| crystal | symmetry | case | functional | remark | result |
|---|---|---|---|---|---|
| stannite-type copper cobalt tin selenide | - | Pb_Cu defect, 1 in 8 | HSE06 | doubtful | total spin moment per cell 0.000 μB; maximum local spin moment 2.495 μB |
| Ti4Pt4GeSi3 | R3m | neutral Si vacancy (site 3 of 3), 36-atom cell | r2SCAN | - | total spin moment per cell 2 μB; maximum local spin moment 0.299 μB |
| La2Cd2PSbO2 | P4mm, #99 | Sn_Sb defect, 1 in 4 | PBEsol | doubtful | total spin moment per cell 0.322 μB; maximum local spin moment 0.065 μB |
| silicon carbide | P3m1, #156 | Cu_Si defect (site 5 of 5), 1 in 35 | HLE17 | - | total spin moment per cell 3 μB; maximum local spin moment 0.498 μB |
| tribarium silicate | I4/mcm, #140 | Nb_Si defect, 1 in 4 | r2SCAN+rVV10 | - | total spin moment per cell 1 μB; maximum local spin moment 0.194 μB |
| Co4Ga3Sn | R-3m, #166 | Sb_Sn defect, 1 in 4 | PBEsol | doubtful | total spin moment per cell 7.478 μB |
| hexagonal promethium oxide | - | V_Pm^0 defect, 30-atom cell | PBEsol+SOC | 4f moments left out | total spin moment per cell 2.991 μB; maximum local spin moment 0.464 μB; magnitude of the largest atomic orbital magnetic moment 0.003 μB |
| ordered Cd0.75Hg0.25S | P1, #1 | Bi_S defect (site 8 of 8), 1 in 16 | r2SCAN+D3(BJ)-ATM | doubtful | total spin moment per cell 0.333 μB; maximum local spin moment 0.083 μB |
| ZrO2 | P42/nmc | Mo substituting for Zr, 1 in 8 | PBEsol+U+SOC | - | total spin moment per cell 1.998 μB; maximum local spin moment 1.820 μB; magnitude of the largest atomic orbital magnetic moment 0.084 μB |
| HfTi2GeO8 | Cm | In substituting for Ti (5-fold site), 1 in 6 | r2SCAN | - | total spin moment per cell 1 μB; maximum local spin moment 0.818 μB |
| MgLa2O4 | Cmce, #64 | Cu_Mg defect, 1 in 4 | r2SCAN | - | total spin moment per cell 1 μB; maximum local spin moment 0.666 μB |
| La2FeZnO6 | R-3, #148 | Fe_La^0 defect, 40-atom cell | N12-SX | doubtful: the run may have ended in a false, metastable or unconverged electronic or spin state | total spin moment per cell 13 μB; maximum local spin moment 4.062 μB |
| chalcopyrite silver indium sulfide | - | Ti_Ag defect, 1 in 8 | r2SCAN+rVV10 | doubtful: the moment doesn't fit the electron count, so bands are partly filled on this k-mesh | total spin moment per cell 1.888 μB; maximum local spin moment 1.411 μB |
| ordered Sn0.1875Ge0.75Si0.0625 | P3m1, #156 | Al_Sn defect (site 2 of 3), 1 in 9 | r2SCAN+rVV10 | doubtful | total spin moment per cell 0.296 μB; maximum local spin moment 0.027 μB |
| YInGa4N6 | Cm, #8 | C_N defect (site 3 of 4), 16.7% C | PBEsol | doubtful | total spin moment per cell 0.401 μB; maximum local spin moment 0.124 μB |
| Pt4Ni | I4/m, #87 | O_i^0 defect, 30-atom cell | HISS | doubtful: the cells may be in different spin or electronic states, so their differences needn't come from the stated change | total spin moment per cell 18.27 μB |
| ZnN4H8Cl2 | C2/m, #12 | S_Cl defect, 1 in 6 | r2SCAN | doubtful: the cell isn't fully relaxed | total spin moment per cell 1 μB; maximum local spin moment 0.648 μB |
| delafossite copper aluminum oxide | R-3m, #166 | Fe_Al defect, 1 in 16 | r2SCAN | - | total spin moment per cell 5 μB; maximum local spin moment 4.000 μB |
| Ir3Ni4 | I4/mmm, #139 | Ni_Ir^0 defect (next to 4 Ir and 8 Ni), 35-atom cell | r2SCAN | doubtful | total spin moment per cell 18.66 μB |
| In4Ga3P6As | Cm, #8 | V_In^0 defect (site 2 of 4), 42-atom cell | HSE06 | doubtful | total spin moment per cell 0.500 μB; maximum local spin moment 0.372 μB |
| Mg6SSe5 | C2/m | Sb substituting for S, 1 in 4 | PBEsol | doubtful | total spin moment per cell 0.333 μB; maximum local spin moment 0.092 μB |
| Ga3Al5N7P | P3m1, #156 | Si_Al defect (site 2 of 5), 1 in 15 | PBEsol+D3(BJ) | doubtful | total spin moment per cell 0.005 μB; maximum local spin moment 0.000 μB |
| NaIn2BiI6 | R3, #146 | V_I^0 defect (site 1 of 2), 30-atom cell | LDA | - | total spin moment per cell 1 μB; maximum local spin moment 0.665 μB |
| La2YLu3O9 | P3m1 | Sr substituting for Lu (site 2 of 3), 1 in 9 | r2SCAN | - | total spin moment per cell 1 μB; maximum local spin moment 0.174 μB |